Crystal  Symmetry  Case  Functional  Remark  Result
amorphous oxide of In and Ga in the atomic ratio 2:1  -  O atom (neighbours Ga at 1.81 Å (which has 4 O), Ga at 2.00 Å (5 O), In at 2.19 Å (6 O)), quenched, defect-free, sample ID 1, 1 eV broadening applied, energy calibrant: measured ZnO peak  r2SCAN with a full core hole  such values missed their lab check; a learned potential made the glass  O K-edge XANES onset energy at σ = 0.25 Mb 532.35 eV; center of mass of the O K-edge XAS spectrum between 528 and 548 eV 538.47 eV; O K-edge XAS peak position (1st of 2 peaks) 534.5 eV; O K-edge photoabsorption peak location (no. 2 of 2) 540.2 eV
MgO  Fm-3m  Ga on Mg's site next to a vacancy of O, charge -1, atom: Ga with 5 O at 2.31 to 2.49 Å and 8 Mg at 2.86 to 2.98 Å, part of the defect  r2SCAN ΔSCF  such values missed their lab check, which had only other elements  Ga 2p BE shift referenced to the gallium-on-magnesium defect with charge +1 -3.15 eV; initial-state Ga 2p binding-energy shift with respect to the Ga_Mg defect with charge +1 -2.26 eV; core-hole screening contribution to the Ga 2p binding-energy shift with respect to substitutional Ga_Mg with charge +1 -0.89 eV
Bi_4 supported on hydroxylated α-Al2O3 (0001) with 15.3 bridging OH/nm²  -  without surface reaction  r2SCAN+rVV10  this method missed its lab check; the flat form isn't level  total energy difference, heaped or upright configuration minus flat-lying configuration -1.50 eV
adsorbed SiH3CH3 on the silicon-terminated (10-12) surface of TaSi2 already bearing 3.9 N(CH3)2 per square nanometer  -  A = 1.53 nm²  rev-vdW-DF2  an adsorbed state may be short-lived  adsorbate C–H bond length 1.10 Å; adsorbate C–Si bond length 1.88 Å; longest Si–H bond in the adsorbed species 1.50 Å
a Si vacancy near the interface of SiO2 on Si(111)  -  4.7 Å into the Si from interface 2, at a site bonded to 4 Si  HSE06  one site in one model; one charge is only metastable; this method missed its lab check  +1/0 CTL with respect to the VBM of Si -0.10 eV; separation of the Si conduction-band bottom from the +1/0 charge-state transition level, E_CBM − ε 1.23 eV; thermodynamic charge-state transition energy (+1/0) measured from the valence band top of amorphous SiO2 3.55 eV; energy from the +1/0 transition level up to the amorphous SiO2 CBM 3.92 eV; -1/-2 CTL with respect to the VBM of Si 1.33 eV; separation of the Si conduction-band bottom from the -1/-2 charge-state transition level, E_CBM − ε -0.21 eV
N2O* decomposition to NO* and N* on the (111) face of iridium carrying 3.1 acetylacetonate groups per square nanometer  -  1.61 nm² cell, acac: acetylacetonate  harmonic transition-state theory on rev-vdW-DF2  this method missed its lab check on clean surfaces' barriers; the layer rearranges into a lower form than its reference; the layer has a lower arrangement that the search missed; the barrier may be far too high, as the path may not begin at the reactant's lowest pose; the search may have missed a lower arrangement of the layer  log10 of the reverse rate constant in s⁻¹ at 300 °C, per site at unit coverages -1.1
rutile (TiO2)  -  complex of fluorine substituting for oxygen and aluminum substituting for titanium, charge +1, spin 1/2, about C1 symmetry, nucleus: Ti with 6 O at 1.86 to 2.16 Å, 2.16 Å from the atom with the most spin  PBEsol on HSE06 geometries  -  ⁴⁷Ti Fermi contact term a_iso 1.94 MHz; dipolar hyperfine constant T for ⁴⁷Ti (A∥ = a_iso + 2T) -0.16 MHz; ⁴⁷Ti quadrupolar coupling constant -13.7 MHz; spin-up minus spin-down electron count in the atom's Voronoi cell -0.019 electrons
single Co atom adsorbed on Ru(0001) at a biaxial strain of −1.5%  -  -  PBEsol  the same calculation in r2SCAN+rVV10 missed its lab check on metal adatoms  E_ad, free-atom reference (negative for exothermic adsorption) -4.718 eV
Br-terminated Ge(100)-(2×1) (one Br per dimer atom)  -  etch step (*Ge)2(*GeBr)GeBr + Br2(g) → (*Ge)2GeBr2 + *GeBr2 (Br2 breaking the Ge-Ge dimer bond), in-plane cell area of 1.28 nm²  HSE06-D3(BJ)//r2SCAN+rVV10  r2SCAN+rVV10 missed its lab check on barriers; a lower path may exist  transition state energy E_TS referenced to the free reactants 0.40 eV
amorphous phase of InGaZnO4 (270 K/ps quench)  -  In atom (with a share of the trapped electrons; neighbours O at 2.16, 2.22, 2.23 and 2.34 Å; nearest metal Zn at 2.61 Å; 1.88 Å from the defect) at an O vacancy with one H 3.6 Å away (charge -1; as H on metal; the missing O was bonded to 2 In and 1 Ga; the metals nearest to the vacant site are Zn at 1.5 Å, In at 1.9 Å, Zn at 2.1 Å, Zn at 2.6 Å and Ga at 3.0 Å)  HSE06 on r2SCAN geometries  such values missed their lab check, which had only other elements; a learned potential made the glass; metals trap two of the electrons, and in HSE06 such forms are almost never as stable as charge +1; includes a lasting rearrangement of the glass  C_Q(¹¹⁵In) -408 MHz; η (EFG) 0.48
HfO2(-111) (monoclinic, clean surface)  -  one impact of a neutral 25 eV Kr atom, normal incidence, aimed 0.1 Å from the highest Hf atom, on a line passing 1.69 Å from O at the top and 0.10 Å from Hf 0.9 Å below the top, slab at 0 K, at the moment of greatest force on the projectile  r2SCAN+rVV10 on r2SCAN geometries  not checked against measurements; one trajectory, not a mean  potential energy referenced to the undisturbed surface and a distant projectile 17.93 eV
a C dangling bond (backed by three Si) near the interface of SiO2 on the polar faces of 4H-SiC  -  0.8 Å into the 4H-SiC from interface 2, the C face, (000-1), of 4H-SiC against SiO2, total charge 0, reaction: C-H + HCl → C-Cl + H2  r2SCAN  one path at one site in one model; an end point may not be fully relaxed; the reactants have a lower arrangement; not checked against measurements  E_IS − [E(neutral passivated site) + E(HCl, gas)] 0.46 eV
CH3CC* → CH2CC* + H* on the Si-terminated Mo5Si3(110) surface  -  -  harmonic transition-state theory on r2SCAN+rVV10//rev-vdW-DF2  the same calculation in rev-vdW-DF2 missed its lab check on barriers; the barrier may be too low, as DFT didn't follow the whole path  log10 of the forward rate coefficient in s⁻¹ at 200 °C -2.1; log10 of the forward rate coefficient in s⁻¹ at 300 °C 0.3; log10 of the forward rate coefficient in s⁻¹ at 400 °C 2.0; log10 of the reverse rate constant in s⁻¹ at 300 °C, per site at unit coverages 3.6
reaction of MoClF3 with HF to form MoF4 and HCl in the gas phase  -  -  r2SCAN-D4//ωB97X-D3(BJ)  the same calculation in ωB97M-V missed its lab check on transition metals' reaction enthalpies  ΔH of reaction at 298 K 15.8 kJ/mol
an adlayer of CH3 on Al-terminated Ni2Al3(10-11)  -  1.21 nm² cell  r2SCAN+rVV10//rev-vdW-DF2  not checked against measurements  E_ads per adsorbate at 10.8 nm⁻² (average, negative = bound) -1.83 eV
one Mn atom on free-standing pristine graphene, at 2% biaxial tension  -  at the transition state for passing through  r2SCAN+rVV10  -  magnitude of z relative to the sheet midplane 0.14 Å; q_Bader(Mn) 1.22 e; Hirshfeld atomic spin moment, Mn 2.68 μB; total spin magnetic moment 3 μB; shortest manganese–carbon distance 1.80 Å; sheet deformation energy 11.58 eV
HNEt2 adsorbed on Si(111), with one H on each top Si atom  -  coverage 0.87 per nm², intact  ωB97M-V//r2SCAN+rVV10  not checked against measurements  adsorbate binding energy E_b (more negative = stronger binding) -0.39 eV
an extra Sb atom in amorphous Ru50Ti50  -  relaxed from the largest voids, mean over sites  PBEsol on r2SCAN geometries  not checked against measurements; a learned potential made the glass  insertion energy relative to bulk Sb 0.09 eV; transition-state solution energy for the easiest hop, relative to bulk antimony 1.02 eV
RuSi  Pm-3m  tensile axis ∥ [210], all other σ_ij = 0  r2SCAN  -  smallest Christoffel matrix eigenvalue ρv² over all directions at 5% tensile strain 64.7 GPa
exchange reaction IrCl(CO)3(g) + SiH2I2(g) → IrI(CO)3(g) + SiH2ClI(g)  -  -  CCSD(T)//ωB97X-D3(BJ)  not checked against measurements  ΔH of reaction at 298 K -52.2 kJ/mol
aqueous oxidation of the Si-B bond of SiH2(OH)-BH3⁻ (a cluster model of boron-doped silicon) by H2SO5  -  nonconcerted oxidation, 3 additional explicit H₂O, 1 M preformed etchant complex  PBE0-D3(BJ)/SMD//B3LYP-D4  this method missed its lab check  Gibbs energy of the fourth transition state relative to the separated reactants (B-O forms, Si-B breaks, O-O breaks and 2 H transfers, 25 °C) 51.1 kJ/mol; Gibbs free energy change from the separated reactants to the product complex at 25 °C -478.8 kJ/mol
H interstitial near the Si3N4/GaN(1-100) interface  -  host a-Si3N4, depth from interface 2: 4.6 Å, bonded neighbors: 1 N at q = +1, 1 Si at q = -1  HISS  one site in one model; shallow levels aren't counted  equilibrium defect charge state across the full band gap of GaN 1 e
N_O-H complex near the a-SiO2/a-InGaZnO4 interface  -  at a depth of 1.1 Å in amorphous InGaZnO4 from interface 2  TASK  one site in one model; shallow levels aren't counted; the passivant doesn't stay bonded at the defect; includes a wider rearrangement of the stack; a more oxidized form may be more stable; a charge that is stable in HSE06 wasn't tried in r2SCAN  stable charge state at the VBM of amorphous InGaZnO4 6 e; stable defect charge for the Fermi level at the bottom of the conduction band of amorphous InGaZnO4 0.00 e
polar orthorhombic (Pca21) HfO2 with Mg on 6.25% of the cation sites and compensating vacancies on 3.12% of the O sites  -  (111) film at -2% biaxial strain, one quasi-random Hf30Mg2O62 cell, uniform polarization reversal with the polar and spacer layers swapping roles  r2SCAN+rVV10  -  mean anion shift relative to the cation sublattice 0.511 Å; mean effective charge of an anion over its switching displacement -1.96 e
V_N defect in the interface region of HfO2 on GaN(0001)  -  interface 1: Ga-polar GaN(0001) against HfO2, site 1.5 Å into GaN with 4 Ga neighbours  HSE06  one site in one model; a metastable level; the defect moves or rebonds away from this site; includes a wider rearrangement of the stack; this method missed its lab check; includes rebonding  E_T,vert(+2→+1) − E_V(GaN) 2.56 eV; Franck-Condon relaxation energy in charge state +1 after the vertical transition from +2 1.10 eV; E_T,vert(+1→+2) − E_V(GaN) 0.47 eV; Franck-Condon relaxation energy in charge state +2 after the vertical transition from +1 0.99 eV; configuration coordinate displacement ΔQ for the +2/+1 transition 3.5 amu^½ Å
monoclinic Hf0.5Zr0.5O2, space group P21/c, with Y on 6.25% and Ta on 6.25% of cation sites  -  coherent with the (001) plane of the polar phase at 0% biaxial strain, in its own most stable orientation, one SQS supercell (Hf14Zr14Y2Ta2O64)  PBEsol  not checked against measurements  ΔE vs. polar Pca21 film -44.4 meV per formula unit
the reaction cyclo[CH2CH2CH2CH2CH]* → cyclo[CH2CH2CH2CHCH]* + H* on Al-terminated NiAl(100)  -  -  r2SCAN+rVV10//rev-vdW-DF2  not checked against measurements  reaction energy with each species adsorbed separately -0.48 eV
rock-salt TaC  -  copper substituting for tantalum  r2SCAN  not checked against measurements  defect relaxation volume -0.4 Å^3; dE_f/dε for biaxial strain in the (001) plane, tension positive 13 meV/%; strain derivative of the defect formation energy under uniaxial tension along [100] 5 meV/%
non-crystalline In–Ga–Zn oxide with [In]:[Ga]:[Zn] = 2:1:3  -  O atom (of a hydroxyl; neighbours Zn at 2.01 Å (which has 4 O), In at 2.24 Å (4 O); H at 0.977 Å; 0.98 Å from the defect) at interstitial H (charge -1; as a hydroxyl; nearest metals Zn at 2.5 Å, In at 2.7 Å, Zn at 2.7 Å, Zn at 2.8 Å and In at 3.1 Å)  r2SCAN ΔSCF  a learned potential made the glass; metals trap two of the electrons, and in HSE06 such forms are almost never as stable as charge +1; includes a lasting rearrangement of the glass; without the cell's charged background, about 0.2 eV higher per unit of positive charge  O 1s BE shift vs. mean O BE of the defect-free film 0.66 eV
single platinum atom on the (100) face of gold  -  -  r2SCAN+rVV10  -  shortest distance to an Au atom at the transition state of the lowest-barrier hop 2.52 Å; saddle-point height over the outermost atom of the clean surface, lowest-energy hopping path 1.82 Å; net Bader charge at the saddle point of the lowest-energy hopping path -0.16 e; Hirshfeld spin moment (absolute value) of the diffusing adatom at the top of the lowest hopping barrier 0.00 μB
amorphous oxide of Ga and Zn in the atomic ratio 2:1  -  mean spectrum of 64 random O atoms, pristine structure, 1 eV smearing, energy scale set by matching the ZnO peak to experiment  LAK with a full core hole on r2SCAN geometries  not checked against measurements; a learned potential made the glass  cross-section at the top of the only O K-edge NEXAFS peak 1.06 Mb
fluorinated bixbyite In2O3(111) with a bridging fluorine density of 3.4 × 10¹⁴ cm⁻²  -  C atom (in C3H9Si; bonded to 3 H and Si; one of 3 alike) of reacted SiMe3Cl (split into C3H9FSi (with F from the slab, with no bond to the surface) and Cl (on In)), θ = 0.56 nm⁻²  PBEsol ΔSCF on r2SCAN+rVV10 geometries  its lab check passed, but had no case like this; other products may be lower  C 1s binding energy (referenced to the vacuum level of the adsorbate-free surface, calibrated to one measured line) 289.82 eV